Simulation summary

Nb21S8(100) on top of NdSb(100); r2SCAN+rVV10; W_sep: 1.89 J/m^2; shortest distance across the interface: 2.74 angstrom; work function difference (Nb21S8 minus NdSb): 0.0427 eV
ZnO/Mg0.125Cd0.25Zn0.625O, (0001) orientation, at the in-plane lattice constant of Cd0.25Zn0.75O; HSE06 + spin-orbit coupling (remark: this method failed a lab check: barrier for holes); E_v(ZnO) - E_v(Mg0.125Cd0.25Zn0.625O): -0.0661 eV
Ga0.4375In0.5625As/Ga0.6875In0.3125As, (001) orientation, at the in-plane lattice constant of InP; HSE06 + spin-orbit coupling; E_c(Ga0.6875In0.3125As) - E_c(Ga0.4375In0.5625As): 0.0465 eV; E_v(Ga0.4375In0.5625As) - E_v(Ga0.6875In0.3125As): -0.0585 eV; calculated bandgap of Ga0.4375In0.5625As: 0.601 eV; calculated bandgap of Ga0.6875In0.3125As: 0.589 eV
Lu deposited on BAs(110); r2SCAN meta-GGA; interfacial energy γ: -2.27 J/m^2
Ca5Ge3 on SiGe(001); r2SCAN with HSE06 band edges; electron injection barrier: 0.518 eV; hole injection barrier: 0.517 eV
Ta3AlC2 MAX phase; r2SCAN meta-GGA; formation energy from the elements: -0.7 eV/atom
Ar(100) on top of BaZnF4(110), lattice match 2; r2SCAN+rVV10; W_sep: 0.113 J/m^2; shortest distance across the interface: 3.18 angstrom; interfacial dipole: -0.237 eV
NaSi2N3 (P61); r2SCAN meta-GGA; formation energy from the elements: -1.1 eV/atom
Ti5Si3 deposited on CdSe(000-1); r2SCAN with HSE06 band edges (remark: this method failed a lab check: a barrier's change between two contacts on one III–V crystal; this method failed a lab check: a barrier's change between two nitrides or other such compounds on Si or Ge); electron injection barrier: 0.585 eV; hole injection barrier: 0.830 eV
PbI2(0001)/Sb2S3(100) junction; r2SCAN+rVV10 with HSE06 band edges; E_v(PbI2) - E_v(Sb2S3): -0.738 eV; E_c(PbI2) - E_c(Sb2S3): -0.324 eV
Pt(100) on top of zinc-blende BN(110); r2SCAN+rVV10 (remark: this method failed a lab check: work of separation); W_sep: 1.99 J/m^2
Ti(10-11) on top of cubic ZnS(110); r2SCAN+rVV10; shortest distance across the interface: 2.36 angstrom; interfacial dipole: -0.578 eV
V8N(110) on top of Ge(110), lattice match 2; r2SCAN+rVV10 (remark: this method failed a lab check: work of separation); W_sep: 3.60 J/m^2
ML Sb2Te3 in contact with TiC(100); r2SCAN+rVV10 with HSE06 band edges (remark: this method failed a lab check: a barrier's change between two contacts, against spectra); electron injection barrier: 0.0486 eV; hole injection barrier: 0.685 eV
Ti(0001) deposited on rock salt-type MgO(110); r2SCAN+rVV10 (remark: this method failed a lab check: a work of adhesion's change between two substrates); W_sep: 2.89 J/m^2; work of adhesion (capped at twice the metal surface energy): 2.89 J/m^2; θ_c: 78.4 deg
hexagonal MoS2(0001)/MgF2(100) junction, lattice match 2; r2SCAN+rVV10 with HSE06 band edges; E_v(MoS2) - E_v(MgF2): 5.94 eV; E_c(MoS2) - E_c(MgF2): -2.25 eV
LuMg(100)/CaS(100) stack; r2SCAN+rVV10 with HSE06 band edges (remark: this method failed a lab check: a barrier's change between two metals on one substrate); electron injection barrier: 0.299 eV; hole injection barrier: 3.10 eV
TlInCl2 (P4/mmm); r2SCAN+rVV10; average volume per atom: 27 Å³/atom
WO3(001)/monoclinic HfZrO4(001) [ferroelectric hafnia (100)] junction; r2SCAN+rVV10 with HSE06 band edges; E_v(WO3) - E_v(HfZrO4): -1.34 eV; E_c(WO3) - E_c(HfZrO4): -5.39 eV
Ti5Al2C3(0001) on top of AlN(10-10), lattice match 4; r2SCAN+rVV10; shortest distance across the interface: 2.10 angstrom; interfacial dipole: 1.30 eV
V on amorphous ZrO2; r2SCAN meta-GGA (remark: a learned potential made the glass; this method failed a lab check: effective work function on HfO₂); effective gate work function φ_m,eff: 3.88 eV
MgNb2O6(100)/CuBS2(103) junction; r2SCAN+rVV10 with HSE06 band edges; E_v(MgNb2O6) - E_v(CuBS2): -2.16 eV; E_c(MgNb2O6) - E_c(CuBS2): 0.282 eV
YHfZr7Al3 (Amm2); r2SCAN meta-GGA; average volume per atom: 21 Å³/atom
VW4B3 (I4/mcm); r2SCAN meta-GGA; formation energy from the elements: -0.5 eV/atom
Hf3Te2(001)/NaCl(100) stack; r2SCAN+rVV10 with HSE06 band edges (remark: this method failed a lab check: a barrier's change between two metals on one substrate); electron injection barrier: 3.19 eV; hole injection barrier: 3.49 eV
Fm-3m MgSe(100) on P63mc MgTe(11-20); r2SCAN+rVV10; W_sep: 0.288 J/m^2; shortest distance across the interface: 2.92 angstrom; interfacial dipole: -0.832 eV
AuZn(100) on top of hexagonal GaN(10-10); r2SCAN+rVV10; shortest distance across the interface: 1.96 angstrom; interfacial dipole: -0.801 eV
MgPdP (F-43m), (110) surface; r2SCAN meta-GGA (remark: perhaps lowered by a distortion); surface formation energy: 0.8 J/m^2
Cu(110) on top of MoO3(100); r2SCAN+rVV10 (remark: this method failed a lab check: work of separation); W_sep: 1.28 J/m^2
AgCl(100) on top of KBrO3(11-20); r2SCAN+rVV10; W_sep: 0.397 J/m^2; shortest distance across the interface: 2.36 angstrom; interfacial dipole: 0.536 eV
RuO2(100) on top of CdF2(110); r2SCAN+rVV10 (remark: this method failed a lab check: work of separation); W_sep: 0.991 J/m^2
NaBr(100) on top of cubic CsPbBr3(100); r2SCAN+rVV10; W_sep: 0.373 J/m^2; shortest distance across the interface: 3.07 angstrom; interfacial dipole: -0.177 eV